First-principles data

Q: What does r²SCAN give for chlorine in an interstitial site at the Si(111)/SiO₂ interface, graded-interface model (1.95×10¹⁴ cm⁻²) (remark: another sort of site lies lower; a lone dopant may differ; an idealized interface; this method failed its lab check)?
A: The segregation energy (from the interior of Si) is -2.70 eV and the potential step from the dopant (rise of SiO2's bands against Si's) is -0.10 eV.

Task: estimate the HSE result for an interstitial lithium impurity at the film-substrate interface of GaAs on Ge(110) (1.46×10¹⁴ cm⁻²).
Answer: segregation energy (from the interior of Ge) -0.01 eV, segregation energy (from the interior of GaAs) -0.10 eV and partition energy (inside GaAs less inside Ge) 0.09 eV